DFT results

With DFT-LDA, we obtain for monolayer NbOBr2 in the NbOI2 structure (initialized with a polar distortion and relaxed) (remark: the same calculation in r2SCAN+rVV10 missed its lab check; it has no polar well) a polar displacement of the metals along the metal-oxygen chain axis of 0.005 Å.
With transition-state theory on ωB97M-V, we obtain for the gas-phase reaction BMe2Et → BHMe2 + C2H4 (remark: not checked against measurements) a log10 of the high-pressure rate constant in s⁻¹ (200 °C) of -4.6, a log10 of the high-pressure rate constant in s⁻¹ (300 °C) of -1.7 and a log10 of the high-pressure rate constant in s⁻¹ (400 °C) of 0.4.
Calculations on the reaction O-H* + Hf(NMe2)4 → O-Hf(NMe2)3* + HNMe2 (Hf(NMe2)4 = tetrakis(dimethylamido)hafnium) at a full inhibitor layer of bis(dimethylamino)dimethylsilane (bound by SiMe2(NMe2)2 + H* → SiC4H12N* + C2H7N; 0.7 per nm²) on methylated amorphous SiO2 with 2.8 × 10¹⁴ Si-CH3/cm² and 1.4 × 10¹⁴ OH/cm² (SiOCH model) (1.45 nm² periodic slab model) with optB88-vdW//r²SCAN+rVV10 (remark: not checked against measurements; one patch of a glass that a learned potential made; the slab may have a lower form) yield a reaction energy (from the separated reactants to the adsorbed products) of -1.86 eV and a reaction energy (from the separated reactants to the separated products) of -1.02 eV.
With B2GP-PLYP-D3(BJ)//ωB97X-D3(BJ), we obtain for gaseous GeH2(PMe3) (name: dihydrido(trimethylphosphine)germanium) (remark: not checked against measurements; the ion is at best metastable) an anion vertical detachment energy (the anion is in loosely held pieces) of 1.23 eV.
With optB86b-vdW on r²SCAN geometries, we obtain for dissolved Hf in TiAl3 (space group I4/mmm) (rich limits set by the pure elements or spontaneous vacancies, ignoring other compounds) (remark: the same calculation in r2SCAN missed its lab check; this route is in doubt) an equilibrium activation energy of diffusion by Al vacancies, from its most stable site (Ti-rich) of 2.83 eV and an equilibrium activation energy of diffusion by Al vacancies, from its most stable site (Al-rich) of 5.35 eV.
Calculations on an isolated pair of neutral V atoms (lowest electronic state found, classical scattering by the repulsive part of the potential, V striking V at rest, by laboratory energy) with scalar-relativistic r²SCAN (remark: not checked against measurements) yield a nuclear stopping cross section (at 200 eV) of 281 eV Å², a nuclear stopping cross section (at 600 eV) of 532 eV Å², a nuclear stopping cross section (at 2000 eV) of 979 eV Å² and a nuclear stopping cross section (at 6000 eV) of 1430 eV Å².
Calculations on an O atom (bonded to 3 In and 1 Zn; 2.80 Å from the defect) at an O vacancy holding two H (charge 0; as two H on metals; the missing O was bonded to 3 In; nearest metals In at 2.0 Å, In at 2.1 Å, In at 2.3 Å, In at 2.8 Å and In at 3.3 Å) in amorphous In-Zn oxide (In:Zn = 5:1) with HSE06 on r²SCAN geometries (remark: such values missed their lab check; a learned potential made the glass; the sign means little, as η is near 1) yield a quadrupole coupling C_Q of ¹⁷O of 3.30 MHz.
With r²SCAN-D4//ωB97X-D3(BJ), we obtain for the gas-phase electron-impact dissociative ionization Hf(SH) + e⁻ → Hf⁺ + SH + 2e⁻ (remark: not checked against measurements; an atom's spin-orbit lowering may be too small; the neutral has a lower form) a thermochemical threshold energy at 0 K of 10.37 eV.
Calculations on the etch step (*Si)SiF3 + *Si-F → *Si + *Si + SiF4(g) (SiF4 leaving, with a neighbour's F; once the site has reacted with 2 F2) on mono-F-terminated Si(111), one F per top-layer Si (in-plane supercell area: 1.15 nm2) with transition-state theory on r²SCAN+rVV10 (remark: this method missed its lab check on barriers; an adsorbed atom starts beneath the surface) yield a log10 of the rate constant of crossing the barrier in s⁻¹ (25 °C) of -3.7, a log10 of the rate constant of crossing the barrier in s⁻¹ (250 °C) of 3.6 and a log10 of the rate constant of crossing the barrier in s⁻¹ (600 °C) of 7.5.
Calculations on dissociative ionization of gaseous CF3CHFCHF2 by electron impact to give CHF2CHF + CF3⁺ + 2 e⁻ (parent molecule: 1,1,1,2,3,3-hexafluoropropane) with CCSD(T)//ωB97X-D3(BJ) yield a thermochemical threshold energy at 0 K of 13.12 eV.
With ωB97M-V/C-PCM//B3LYP-D4, we obtain for aqueous-phase scission of the indium–oxygen bond in In(OH)2(H2O)-OIn(OH)2(H2O) (a molecular model for In2O3) by H3PO4 (3 additional explicit H₂O, etchant at 1 mol L⁻¹, path starting with binding of the new group at the metal center) (remark: this method missed its lab check; includes the metal's uptake of water; the metal may hold too few waters; forms with a further bridge, which can be much lower, were left out) a Gibbs energy of the fourth transition state relative to the separated reactants (In-O breaks, 25 °C) of -85.3 kJ/mol and a Gibbs energy of the product complex relative to the separated reactants (25 °C) of -71.6 kJ/mol.
Calculations on Cl at the Σ7 (321)[-111] symmetric tilt grain boundary in fcc Cu (substituting for Cu, 4.18 solute atoms per nm²) with r²SCAN (remark: the solute changed the boundary's structure) yield a shortest Cl-Cu distance of 2.31 Å, a Bader charge of the Cl solute of -0.61 e and an expansion normal to the boundary, relative to the clean one of 0.51 Å.
With r²SCAN ΔSCF on HSE06 geometries, we obtain for an O atom (bonded to 2 Si at 1.61 to 1.64 Å with an angle of 137°; 2.6 Å from the defect's centre; 5.4 Å into the amorphous SiO2 from the interface) at an O vacancy (charge 0; 4.7 Å into the amorphous SiO2 from the interface) in a stack of SiO2 on (110)-oriented Si0.75Ge0.25 strained to match the silicon lattice (remark: atoms' shifts narrowly missed their lab check; one small model of the interface) a core-level O 1s binding-energy shift (relative to the same atom without the defect) of -0.30 eV.
Calculations on a single Mo adatom at a close-packed step, with Ge in every second site of its edge, of Mo(110) with GGA-PBEsol (remark: the same calculation in r2SCAN+rVV10 missed its lab check on metal adatoms; the adatom is metastable, as it's lower once it enters or rearranges the surface; the added element's arrangement is assumed) yield an adsorption energy at the step's foot, from the free atom (negative if bound) of -6.307 eV.
With scalar-relativistic r²SCAN, we obtain for the chlorine–tungsten neutral-atom pair in isolation (spin treatment: unrestricted, state: lowest found) a net number of unpaired spins (0.7 Å apart) of 3, a net number of unpaired spins (0.8 Å apart) of 3, a net number of unpaired spins (0.9 Å apart) of 1, a net number of unpaired spins (1 Å apart) of 1, a net number of unpaired spins (1.1 Å apart) of 1 and a net number of unpaired spins (1.2 Å apart) of 1.
Calculations on an O atom (bonded to 2 Ga and 1 Zn; 2.63 Å from the defect) at interstitial H (charge -1; as H on metal; nearest metals Zn at 1.6 Å, Zn at 1.7 Å, Zn at 3.0 Å, Ga at 3.1 Å and Zn at 3.2 Å) in amorphous form of InGaZnO4 with r²SCAN (remark: such values missed their lab check; a learned potential made the glass; usually not the lowest form at this charge) yield a quadrupole coupling C_Q of ¹⁷O of 5.71 MHz and a field-gradient asymmetry η of 0.13.